According to r2SCAN, Pd2GaAl2 (space group P-3m1) has a calculated band gap of 0.00 eV. According to SG4, antiperovskite Ca3PbO (space group Pm-3m) has a highest zone-centre vibration of the computed cell of 333.8 cm⁻¹. At the PET-OMAD-S (machine-learned potential) level, TiSiC2 (space group P3m1) (remark: without LO-TO splitting) shows a highest zone-center phonon frequency of 727 cm-1. At the HSEsol+SOC level, PtV2Si2 (space group P4/mbm) (in the PtNi2Si2 lattice) shows a calculated band gap of 0.00 eV. According to rVV10, TaNbTiSnS8 (space group P-1) has a bulk modulus of 37 GPa. According to PET-OMAD-S (machine-learned potential), MgCd5S2Te4 (space group P3m1) (remark: without LO-TO splitting) has a highest zone-center phonon frequency of 348 cm-1. At the mBEEF level, ZrVI6 (space group P-31m) (remark: not the ground state; doubtful: it includes the strain energy of another functional's geometry) shows a formation energy of -1.09 eV/atom. According to r²SCAN+rVV10, ordered VS0.5Te1.5 (space group P-3m1) has a density of 5.970 g/cm³, a mean distance to the nearest neighbour of 2.594 Å, a lattice constant a of 3.504 Å, a lattice constant c of 27.03 Å and a mean distance from the V site to its 6 nearest neighbours of 2.623 Å. According to PBEsol, TaRe3 (space group P4/nmm) has a volume of 15.3 Å³/atom. At the PBEsol level, Zr4PdAu (space group P4/mmm) (remark: without LO-TO splitting) shows a highest zone-center phonon frequency of 224 cm-1. According to PET-OMAD-S (machine-learned potential), Cd2Hg2ZnS5 (space group R3m) (+1.5% biaxial strain in the (0001) plane, other dimensions held) has a lowest optical phonon at the zone centre (negative if imaginary) of 21.58 cm⁻¹. At the WC level, AgTlSiSe4 (space group I-4) shows a formation energy of -0.29 eV/atom.